Computed values

* Al(C<sub>2</sub>H<sub>5</sub>)<sub>2</sub> on the Al/Cu-terminated (101) facet of the θ phase of CuAl<sub>2</sub>: rev-vdW-DF2 shortest interfacial Al–Cu bond, adsorbate Al to surface Cu 2.43 angstrom, shortest bond from adsorbate Al to surface Al 2.93 angstrom, Al–C bond distance in the adsorbate 1.99 angstrom, carbon–carbon bond length in the adsorbate 1.54 angstrom